With GGA-PBEsol, we obtain for the Sc3Y2N5 (100) surface in #12 (4.7 Å thick layer) a γ_surf of 3.08 J/m^2.

With WC, we obtain for the CdSnTe2 (11-20) surface in #166 (4.4 Å thick layer) (remark: doubtful: it includes the strain energy of another functional's geometry) a γ_surf of 0.28 J/m^2.

Calculations on the dhcp La (0001) surface (9.1 Å thick layer) with revPBE (remark: doubtful: it includes the strain energy of another functional's geometry) yield a γ_surf of 0.66 J/m^2.

With GGA-PBEsol, we obtain for the cementite-type Pd3P (010) surface (7.4 Å thick layer) a γ_surf of 1.49 J/m^2.

With GGA-PBE, we obtain for the β-NaFeO2-type ZnGeN2 (100) surface (13.5 Å thick layer) (remark: doubtful: it includes the strain energy of another functional's geometry) a γ_surf of 1.65 J/m^2.

With PET-OMat-S (machine-learned potential), we obtain for the Mo5As4 (110) surface in #87 (6.8 Å thick layer) a γ_surf of 0.94 J/m^2.

Calculations on the SnGaMn (100) surface in #129 (8.1 Å thick layer) with DFT-LDA yield a γ_surf of 1.33 J/m^2.

Calculations on the (001) surface of reidite (ZrSiO4) in I41/a (10.5 Å film) with r2SCAN+rVV10 yield a γ_surf of 1.39 J/m^2.

With GGA-PBEsol, we obtain for the Al2InP2As (11-20) surface in #156 (6.0 Å thick layer) a γ_surf of 0.84 J/m^2.

With GGA-PBEsol, we obtain for the η-Sn4Au (001) surface in #68 (10.0 Å thick layer) a γ_surf of 0.69 J/m^2.

Calculations on the KNO3-IV (010) surface (7.9 Å thick layer) with PBE+D3(BJ) (remark: doubtful: it includes the strain energy of another functional's geometry) yield a γ_surf of 0.40 J/m^2.

With GGA-PBEsol, we obtain for the HgK4P2 (11-20) surface in #166 (5.6 Å thick layer) a γ_surf of 0.25 J/m^2.

With MACE-MPA-0 (machine-learned potential), we obtain for the (100) surface of CoP in Pnma (12.5 Å film) a γ_surf of 2.07 J/m^2.

Calculations on the CuSr2O4 (001) surface in #139 (12.1 Å thick layer) with MACE-MPA-0 (machine-learned potential) yield a γ_surf of 0.50 J/m^2.

With GGA-PBE, we obtain for the (001) surface of Al4GeO8 in C2/m (7.6 Å film) a γ_surf of 1.28 J/m^2.

With BLYP, we obtain for the TaHfC2 (110) surface in #123 (4.6 Å thick layer) (remark: doubtful: it includes the strain energy of another functional's geometry) a γ_surf of 1.38 J/m^2.

Calculations on the SnIn2SiO7 (010) surface in #8 (13.3 Å thick layer) with GGA-PBEsol yield a γ_surf of 1.04 J/m^2.

With PBE+D3(BJ), we obtain for the (11-20) surface of CsBiF6 in R-3 (8.2 Å film) (remark: doubtful: it includes the strain energy of another functional's geometry) a γ_surf of 0.16 J/m^2.

Calculations on the (100) surface plane of anduoite (RuAs2) (10.9 Å thick layer) with PET-MAD-S 1.6 (machine-learned potential) yield a γ_surf of 2.10 J/m^2.

With r²SCAN, we obtain for the Cu2SrO3 (100) surface in #59 (6.0 Å thick layer) (remark: doubtful) a γ_surf of 1.03 J/m^2.

With PET-OMat-S (machine-learned potential), we obtain for the (010) surface of Ir5CoAl6 in Cmmm (6.4 Å film) a γ_surf of 1.83 J/m^2.

Calculations on the rutile-type SiO2 (110) surface (8.9 Å thick layer) with non-SCC DFTB (tight binding) yield a γ_surf of 0.68 J/m^2. In the lab, SiO2 (amorphous) shows a mean surface energy of 0.259 J/m² (296 K, surface in air, HF solution calorimetry).

Calculations on the MnP-type PtSi (010) surface (5.5 Å thick layer) with GGA-PBE yield a γ_surf of 1.40 J/m^2.

Calculations on the Ga3Nb (100) surface in #139 (3.8 Å thick layer) with WC (remark: doubtful: it includes the strain energy of another functional's geometry) yield a γ_surf of 1.78 J/m^2.

Calculations on the inverse Heusler RuMn2Si (110) surface in #216 (4.0 Å thick layer) with GGA-PBEsol yield a γ_surf of 2.82 J/m^2.

With GGA-PBE, we obtain for the (11-20) surface of Zr2CN in R-3m (6.6 Å film) a γ_surf of 2.94 J/m^2.

With EAM (force field), we obtain for the (110) surface of Mo2Pt3Pd in Pmm2 (9.0 Å film) a γ_surf of 1.93 J/m^2.

With SevenNet-l3i5 (machine-learned potential), we obtain for the Si2COS (010) surface in #9 (6.2 Å thick layer) a γ_surf of -0.05 J/m^2.

Calculations on the Co2VTiSi2 (010) surface in #11 (3.6 Å thick layer) with MACE-MPA-0 (machine-learned potential) yield a γ_surf of 2.32 J/m^2.

Calculations on the ordered AlP0.5As0.5 (11-20) surface in #160 (17.7 Å thick layer) with PBEsol+D3(BJ) (remark: doubtful: it includes the strain energy of another functional's geometry) yield a γ_surf of 1.15 J/m^2.

With PET-OMat-S (machine-learned potential), we obtain for the TaTiC2 (110) surface in #123 (11.0 Å thick layer) a γ_surf of 1.37 J/m^2.

Calculations on the Al2VSc (110) surface in #47 (9.1 Å thick layer) with GGA-PBEsol yield a γ_surf of 1.57 J/m^2.